DFT results

double perovskite Ba₂YBiO₆(100) slab (Fm3̄m, No. 225) by r²SCAN+rVV10 (remark: from the mean of two faces 0.6 eV apart; the crystal distorts in a learned potential) → CBM depth below vacuum (semi-local functional) 2.15 eV, E_vac − E_VBM (semilocal DFT) 5.02 eV
RbLiPbF6 (P-31c), (10-10) surface by r²SCAN+rVV10 → CBM depth below vacuum (semi-local functional) 4.68 eV, E_vac − E_VBM (semilocal DFT) 9.10 eV
Cu2ZnGeTe4 (I-4), (100) surface by r²SCAN+rVV10 (remark: a learned potential puts a cut that couldn't be used 0.13 J/m² lower) → CBM depth below vacuum (semi-local functional) 4.36 eV, E_vac − E_VBM (semilocal DFT) 4.55 eV
ordered Hg₀.₂₅Cd₀.₇₅Te(100) slab (P4̄3m, No. 215) by r²SCAN+rVV10 → CBM depth below vacuum (semi-local functional) 4.52 eV, E_vac − E_VBM (semilocal DFT) 5.23 eV
ordered RuSe₀.₅S₁.₅(001) slab (P2₁, No. 4) by r²SCAN+rVV10 → CBM depth below vacuum (semi-local functional) 4.70 eV, E_vac − E_VBM (semilocal DFT) 5.37 eV
Cd(HF₂)₂(011) slab (Fddd, No. 70) by r²SCAN+rVV10 → CBM depth below vacuum (semi-local functional) 4.16 eV, E_vac − E_VBM (semilocal DFT) 9.83 eV
wurtzite AlN(101̄0) slab (P6₃mc, No. 186) by r2SCAN → CBM depth below vacuum (semi-local functional) 1.28 eV, E_vac − E_VBM (semilocal DFT) 6.17 eV [experiment: AlN (P63mc): electron affinity = 1.9 eV, ionisation energy = 9.5 eV (air-exposed epitaxial film, unchanged after sputter and anneal, synchrotron ARUPS)]
ordered AgInTe₁.₅S₀.₅(110) slab (C2, No. 5) by r²SCAN+rVV10 → CBM depth below vacuum (semi-local functional) 4.53 eV, E_vac − E_VBM (semilocal DFT) 5.24 eV
Ag₂PdF₄(101) slab (I4/mmm, No. 139) by r²SCAN+rVV10 → CBM depth below vacuum (semi-local functional) 4.51 eV, E_vac − E_VBM (semilocal DFT) 6.40 eV
scheelite-type HfGeO₄(001) slab by r²SCAN+rVV10 → CBM depth below vacuum (semi-local functional) 3.07 eV, E_vac − E_VBM (semilocal DFT) 8.09 eV
TbCl₂F(100) slab (C2/c, No. 15) by r²SCAN+rVV10 (remark: 4f levels left out) → CBM depth below vacuum (semi-local functional) 2.97 eV, E_vac − E_VBM (semilocal DFT) 8.32 eV
Ca₄BiO(BO₃)₃(010) slab (Cm, No. 8) by r²SCAN+rVV10 (remark: from the mean of two faces 0.4 eV apart; a learned potential puts a cut that couldn't be used 0.28 J/m² lower) → CBM depth below vacuum (semi-local functional) 1.89 eV, E_vac − E_VBM (semilocal DFT) 5.38 eV
ZrS₃(001) slab (P2₁/m, No. 11) by r²SCAN+rVV10 → CBM depth below vacuum (semi-local functional) 4.81 eV, E_vac − E_VBM (semilocal DFT) 6.15 eV
AgCd2GaSe4 (Cm), (010) surface by r²SCAN+rVV10 → CBM depth below vacuum (semi-local functional) 5.11 eV, E_vac − E_VBM (semilocal DFT) 5.27 eV
BaNb2O6 (Pbam), (001) surface by r2SCAN (remark: about 0.7 eV more on a face of like energy) → CBM depth below vacuum (semi-local functional) 2.63 eV, E_vac − E_VBM (semilocal DFT) 5.77 eV
Sr₂MgTeO₆(110) slab (C2/m, No. 12) by r²SCAN+rVV10 (remark: about 2.4 eV more on a face of like energy) → CBM depth below vacuum (semi-local functional) 0.68 eV, E_vac − E_VBM (semilocal DFT) 4.61 eV
SrZnO₂(101) slab (Pnma, No. 62) by r2SCAN → CBM depth below vacuum (semi-local functional) 1.68 eV, E_vac − E_VBM (semilocal DFT) 4.46 eV
ordered Bi₂Se₀.₇₅S₂.₂₅(001) slab (P1̄, No. 2) by r²SCAN+rVV10 → CBM depth below vacuum (semi-local functional) 4.29 eV, E_vac − E_VBM (semilocal DFT) 5.62 eV
Ba₂MgB₆O₁₂(011̄5) slab (R3̄, No. 148) by r²SCAN+rVV10 → CBM depth below vacuum (semi-local functional) 0.70 eV, E_vac − E_VBM (semilocal DFT) 6.85 eV
BaCdOTe(101̄0) slab (P6₃mc, No. 186) by r²SCAN+rVV10 → CBM depth below vacuum (semi-local functional) 2.56 eV, E_vac − E_VBM (semilocal DFT) 4.74 eV
Zr₂O(PO₄)₂(100) slab (Cmce, No. 64) by r²SCAN+rVV10 → CBM depth below vacuum (semi-local functional) 3.27 eV, E_vac − E_VBM (semilocal DFT) 8.17 eV
La2O2Te (I4/mmm), (103) surface by r²SCAN+rVV10 → CBM depth below vacuum (semi-local functional) 1.85 eV, E_vac − E_VBM (semilocal DFT) 4.35 eV
ordered In₀.₅Ga₀.₅Se(0001) slab (P3m1, No. 156) by r²SCAN+rVV10 (remark: from the mean of two unlike faces) → CBM depth below vacuum (semi-local functional) 4.36 eV, E_vac − E_VBM (semilocal DFT) 5.19 eV
TbSeBr (Pmmn), (001) surface by r²SCAN+rVV10 (remark: 4f levels left out) → CBM depth below vacuum (semi-local functional) 4.08 eV, E_vac − E_VBM (semilocal DFT) 6.76 eV